Computed values

According to PBEsol, lithium metavanadate (LiVO₃) (#148) (remark: doubtful) has an electron effective mass of 2.24 m0. At the r2SCAN level, MgCdSe₂ (#156) shows a mean atomic volume of 27.6 Å³/atom. According to HSE06@PBE, Ga₂AlAs₃ (#119) (+1% biaxial strain in the (001) plane) has a calculated band gap of 1.16 eV. According to PBEsol, Sr₂InVO₆ (#123) has a mean atomic volume of 12.7 Å³/atom. According to LDA, TiB₁₂C₂ (#166) (remark: doubtful: it includes the strain energy of another functional's geometry) has a formation energy of -0.05 eV atom⁻¹. According to AM05, Cs₂SnBr₄Cl₂ (#139) (remark: without LO-TO splitting) has a maximum zone-center phonon frequency (no LO-TO splitting) of 277 cm^-1. At the r2SCAN level, In4Se3S (P3m1) shows a mh* (harmonic average over directions) of 0.229 m0. At the PBE level, TaNbCo₃Ga (#187) (-0.8% uniaxial strain along [0001]) shows a mean atomic volume of 13.3 Å³/atom.